First-principles data

r2SCAN+U+rVV10 gives Br₆TiV in C2 a volume of 28.0 Å³/atom. DFT-r2SCAN gives C₂Ta₃W in P3m1 a volume of 13.4 Å³/atom. DFT-r2SCAN gives CLuSi₂V₂ in P4/mmm a volume of 14.1 Å³/atom. DFT-r2SCAN predicts that HO₆V₃ in Pmn2₁ has a volume of 9.1 Å³/atom.